Calculated properties

The (110) facet of chalcopyrite AgGaSe$_{2}$ (slab thickness = 6.3 Å) was studied in PBE, where its electron affinity equals 4.30 eV. Within SCAN, a (10-10) film of BN (about 9 Å thick, with In for the outermost B) is found to have an electron affinity of 4.51 eV. The (11$\bar{2}$0) facet of BAlNP (space group R3m, rhombohedral) (slab thickness = 6.3 Å) was studied in HSE06@PBE, where its electron affinity equals 3.48 eV. The (111) facet of antifluorite Li$_{2}$Se (slab thickness = 10.3 Å) was studied in PBEsol, where its electron affinity equals 1.41 eV. Within r2SCAN, the (100) facet of N-melilite (Y$_{2}$Si$_{3}$N$_{4}$O$_{3}$) (slab thickness = 7.6 Å) is found to have an electron affinity of 2.78 eV. The (110) facet of zinc-blende AlAs (space group F$\bar{4}$3m, cubic) (slab thickness = 10.1 Å) was studied in PBEsol+D3, where its electron affinity equals 4.56 eV. Measurements on AlAs (F-43m) find an electron affinity of 3.5 eV (approximate value). Within PBE, the (010) surface of fergusonite YNbO4 (space group C2/c) (16.6 Å film) is found to have an electron affinity of 3.74 eV. Within WC, the (111) facet of fluorite CaF$_{2}$ (slab thickness = 15.9 Å) is found to have an electron affinity of 1.36 eV. Within HSE06, a 2D sheet of HfS$_{2}$ (space group P6$_{3}$/mmc, hexagonal) (thickness of 4 layers) is found to have an electron affinity of 5.93 eV. A (010)-cut slab of AuSe (approximately 8 Å thick) was studied in r2SCAN, where its electron affinity equals 5.02 eV. Within PBE, the (100) face of AgCuAs2S2 (space group Pmn2_1) (5.8 Å slab) is found to have an electron affinity of 3.94 eV. Within PBE, the (100) facet of Pb$_{2}$Be$_{2}$MgS$_{5}$ (space group C2/m, monoclinic) (slab thickness = 19.3 Å) is found to have an electron affinity of 4.84 eV. Within HSE06, the (110) facet of orthorhombic tridymite (SiO$_{2}$) (space group C222$_{1}$, orthorhombic) (slab thickness = 13.2 Å) is found to have an electron affinity of 4.40 eV. Experimentally, SiO2 (phase not stated) has an electron affinity of 0.9 eV. Within PBE0@PBE, a 2D sheet of Al$_{2}$In$_{3}$GaSe$_{6}$ (remark: doubtful) is found to have an electron affinity of 3.41 eV. The (001) facet of rutile SnO$_{2}$ (space group P4$_{2}$/mnm, tetragonal) (slab thickness = 4.9 Å) was studied in HSE06@PBE, where its electron affinity equals 5.80 eV. Measurements on SnO2 (P42/mnm) find an electron affinity of 4.8 eV. The (11$\bar{2}$0) facet of ordered Mg$_{0.5}$Zn$_{0.5}$O (space group P3m1, trigonal) (slab thickness = 9.9 Å) was studied in PBE+D3(BJ), where its electron affinity equals 3.71 eV. The (001) facet of tetragonal LaNbO$_{4}$ (slab thickness = 8.8 Å) was studied in PBE, where its electron affinity equals 2.99 eV. A Br$_\text{Te}$ center in a sheet of MoSTe (substitution level 1/12) was studied in HSE06 (remark: doubtful), where its electron affinity equals 4.75 eV. The (0001) facet of ilmenite-type MgGeO$_{3}$ (slab thickness = 13.9 Å) was studied in HSE06@PBE, where its electron affinity equals 1.82 eV. The (11$\bar{2}$0) facet of MnZnTe$_{2}$ (space group R3m, rhombohedral) (slab thickness = 6.5 Å) was studied in PBEsol (remark: not the ground state), where its electron affinity equals 4.55 eV. Within PBE, the (11$\bar{2}$0) facet of PbSnSSe (space group R3m, rhombohedral) (slab thickness = 6.4 Å) is found to have an electron affinity of 3.90 eV. The (11$\bar{2}$0) facet of ordered In$_{0.5}$Ga$_{0.5}$Sb (space group P3m1, trigonal) (slab thickness = 6.8 Å) was studied in PBEsol, where its electron affinity equals 4.25 eV. Within r2SCAN, a 2D sheet of ZrSSe (space group P3m1, trigonal) (thickness of 3 layers) (remark: doubtful) is found to have an electron affinity of 5.14 eV. Within optB88-vdW, a 2D sheet of ScHO$_{2}$ (space group Cmc2$_{1}$, orthorhombic) (thickness of 3 layers) is found to have an electron affinity of 1.12 eV. Within PBE+D3(BJ), the (001) facet of ordered Ge$_{0.5}$Si$_{0.5}$O$_{2}$ (space group P2$_{1}$/c, monoclinic) (slab thickness = 4.7 Å) is found to have an electron affinity of 3.67 eV. The (11$\bar{2}$0) facet of InGaPSb (space group P3m1, trigonal) (slab thickness = 4.2 Å) was studied in PBEsol, where its electron affinity equals 3.75 eV. Within LDA, a sheet of 1T-HfSe2 (space group P-3m1) (4 layers) is found to have an electron affinity of 5.35 eV. The (11$\bar{2}$0) facet of ordered Ga$_{0.5}$Al$_{0.5}$N (space group P3m1, trigonal) (slab thickness = 9.5 Å) was studied in PBE, where its electron affinity equals 3.57 eV. The (010) facet of InGaS$_{3}$ (space group Cc, monoclinic) (slab thickness = 10.0 Å) was studied in rSCAN, where its electron affinity equals 5.04 eV. Within PBE, the (100) facet of SrZnNF (space group P4/nmm, tetragonal) (slab thickness = 5.5 Å) is found to have an electron affinity of 2.73 eV. A sheet of SnGeSSe3 (space group Pm) (1 layer) was studied in HSE06 (remark: doubtful), where its electron affinity equals 5.33 eV. Within r2SCAN, the (11$\bar{2}$0) facet of In$_{2}$Ga$_{2}$AlP$_{5}$ (space group R3m, rhombohedral) (slab thickness = 7.9 Å) is found to have an electron affinity of 4.05 eV.